DFT results

GdMn2Ge2 (I4/mmm, no. 139) | r2SCAN meta-GGA | volume: 18.4 Å³ per atom